Calculated properties

According to HSE06 hybrid DFT, In_S in free-standing monolayer 1T-HfS2 (remark: depends on the cell's size; a lower bound, as the guest's own compounds aren't counted; not checked against measurements) has an E_f(q = 0), Hf-rich, μ_In = μ(solid In) of 1.57 eV and an E_f(q = 0), S-rich, μ_In = μ(solid In) of 4.23 eV.

According to optB88-vdW//rev-vdW-DF2, Mo(N(CH3)2)4 on Mo(321) with 5.4 Si atoms per nm² preadsorbed (A = 1.67 nm²) (remark: the same calculation in rev-vdW-DF2 missed its lab check on clean surfaces) has an adsorption energy (negative values indicate binding) of -1.42 eV.

According to HSE06 on r2SCAN geometries, an O atom (bonded to 3 Ga; 3.15 Å from the defect) (the higher in coupling of 2 such) at an O vacancy holding two H (charge +2; as one H on metal and a hydroxyl; the missing O was bonded to 3 Ga; nearest metals Ga at 1.7 Å, Ga at 2.1 Å, Ga at 2.9 Å, Ga at 3.3 Å and Ga at 3.4 Å) in non-crystalline Ga2O3 (remark: such values missed their lab check; a learned potential made the glass) has a ¹⁷O quadrupole coupling C_Q (eQV_zz/h) of 6.00 MHz.

At the r2SCAN meta-GGA level, an O atom (bonded to 1 Ga and 2 Zn; 2.86 Å from the defect) at an O vacancy holding one H (charge +1; as H on metal; the missing O was bonded to 1 Ga and 3 Zn; nearest metals Zn at 1.8 Å, Zn at 1.9 Å, Zn at 2.8 Å, Ga at 3.0 Å and Zn at 3.2 Å) in amorphous Ga-Zn oxide (Ga:Zn = 1:2) (remark: such values missed their lab check; a learned potential made the glass; includes a lasting rearrangement of the glass) shows a ¹⁷O quadrupole coupling C_Q (eQV_zz/h) of 5.20 MHz and a quadrupolar asymmetry of 0.19.

At the HSE06 on r2SCAN geometries level, cubic BN (F-43m) with Ge on 3.12% of the N sites (2.7×10²¹ cm⁻³) (periodic array of neutral dopants, at the undoped r2SCAN lattice, site symmetry 3m, no spin-orbit coupling) (remark: not checked against measurements; another form is close in energy, and other methods may prefer it) shows a doping-induced valence band edge shift (aligned at the host cores) of -0.414 eV, a retained spectral weight at the valence band maximum (VBM) of 72 %, a VBM weight on Ge of 3.2 %, a valence band edge spin splitting (minority minus majority) of 0.060 eV, a change in CBM energy due to doping, with the host atom cores as reference of 0.019 eV and an unfolded spectral weight of the conduction band minimum of 95 %.

According to r2SCAN+rVV10 with HSE06 band edges, the Mn_{Al} defect in cubic In3AlAs4 in P-43m (ordered alloy, chemical potentials referenced to the elemental phases) (remark: not checked against measurements) has a defect formation energy with EF halfway between the VBM and CBM of 0.99 eV and a lowest-formation-energy charge state at midgap of -1 e.

At the harmonic transition-state theory on r2SCAN+rVV10//rev-vdW-DF2 level, the dissociation of SiI3N(C(CH3)(NCH(CH3)2))(CH(CH3)2)* into SiI2N(C(CH3)(NCH(CH3)2))(CH(CH3)2)* and I* on Co/Si-terminated CoSi2(110) (remark: the same calculation in rev-vdW-DF2 missed its lab check on barriers; further bonds break past the saddle) shows a log10 of the backward rate constant in site⁻¹ s⁻¹ at 300 °C and unit coverages of -9.2 and a log10 of the reaction probability per incident gas molecule at 300 °C of -0.7.

At the G0W0@ωB97X-D3(BJ)//ωB97X-D3(BJ) level, gaseous SnH3(NEt2) (name: (diethylamido)trihydridotin) (remark: not checked against measurements) shows an ionisation energy of occupied level 8, counted from the highest, degenerate levels grouped of 13.6 eV, an ionisation energy of occupied level 9, counted from the highest, degenerate levels grouped of 14.3 eV, an ionisation energy of occupied level 10, counted from the highest, degenerate levels grouped of 15.5 eV, an ionisation energy of occupied level 11, counted from the highest, degenerate levels grouped of 15.9 eV, an ionisation energy of occupied level 12, counted from the highest, degenerate levels grouped of 16.9 eV and an ionisation energy of occupied level 13, counted from the highest, degenerate levels grouped of 19.3 eV.